DFT results

intermetallic Al3Ir (P6_3/mmc), freestanding 0.63-nm-diameter nanowire oriented along the [0001] direction, 16 atoms per repeat, as Al12Ir4, 300 K, current along the wire by RPBE on rescaled r2SCAN geometries (remark: not checked against measurements; partly reconstructed from the ideal cut; gapped, so only thermal carriers conduct and the value is very unsure) -> G_ball 1.04 G₀, ballistic conductance per unit cross-sectional area 0.249 ×10¹⁵ S/m², ballistic G/A as a fraction of the bulk value 0.661, conductivity relative to bulk at the same constant relaxation time 0.418
intermetallic Os2Al3 (I4/mmm), freestanding 1.5-nm-diameter nanowire oriented along the [100] direction, 40 atoms per repeat, as Al24Os16, 300 K, current along the wire by RPBE on rescaled r2SCAN geometries (remark: not checked against measurements; functionals differ widely on its moments; its moments gain little, and may vanish with more k-points) -> G_ball 14.6 G₀, ballistic conductance per unit cross-sectional area 0.629 ×10¹⁵ S/m², ballistic G/A as a fraction of the bulk value 1.17, conductivity relative to bulk at the same constant relaxation time 0.772, fraction of the ballistic conductance carried by the more conductive spin channel 50 %
rhenium (P6_3/mmc), freestanding 0.74-nm-diameter nanowire oriented along the [2-1-10] direction, 8 atoms per repeat, 300 K, current along the wire by PBEsol + non-self-consistent spin-orbit coupling on rescaled r2SCAN geometries (remark: not checked against measurements; partly reconstructed from the ideal cut) -> ballistic electrical conductance for a chemical potential shift of -0.2 eV 7.10 G₀, ballistic electrical conductance for a chemical potential shift of -0.1 eV 7.01 G₀, ballistic electrical conductance for a chemical potential shift of +0.1 eV 6.53 G₀, ballistic electrical conductance for a chemical potential shift of +0.2 eV 7.11 G₀
rhodium monosilicide (Pnma), freestanding 0.79-nm-diameter nanowire oriented along the [100] direction, 20 atoms per repeat, as Rh10Si10, 300 K, current along the wire by PBEsol on rescaled r2SCAN geometries (remark: not checked against measurements; partly reconstructed from the ideal cut; gapped, so only thermal carriers conduct and the value is very unsure) -> G_ball 0.191 G₀, ballistic conductance per unit cross-sectional area 0.0303 ×10¹⁵ S/m², ballistic G/A as a fraction of the bulk value 0.253, conductivity relative to bulk at the same constant relaxation time 0.191
intermetallic OsAl (Pm-3m), freestanding 0.83-nm-diameter nanowire oriented along the [100] direction, 12 atoms per repeat, as Al6Os6, 300 K, current along the wire by DFT (r2SCAN) (remark: not checked against measurements; magnetic here, unlike the bulk, perhaps spuriously; functionals differ widely on its moments; its moments gain little, and may vanish with more k-points) -> G_ball 7.96 G₀, ballistic conductance per unit cross-sectional area 1.14 ×10¹⁵ S/m², ballistic G/A as a fraction of the bulk value 0.909, conductivity relative to bulk at the same constant relaxation time 0.565, percentage of ballistic conductance carried by majority-spin electrons 54 %